When In2AlN2As (P3m1) is calculated with GGA-PBEsol, the calculated band gap is 0.00 eV. We ran SCAN0 on MgCd5SeTe5 (P3m1) (on the lattice of MgZn5SeTe5) and found that its calculated band gap is 2.78 eV. When Cs2CuAuCl2Br4 (I4/mmm) is calculated with TASK, the hole mass (harmonic mean over directions) is 0.385 m_e. We ran PET-OMat-S (machine-learned potential) on Fe2CoSn (F-43m) and found that its shear modulus (Hill average) is 66.89 GPa, its Young's modulus (Hill average) is 173.5 GPa, its elastic constant C11 is 189.9 GPa, its elastic constant C12 is 119.0 GPa, its elastic constant C44 is 102.2 GPa and its Poisson's ratio (Hill average) is 0.297.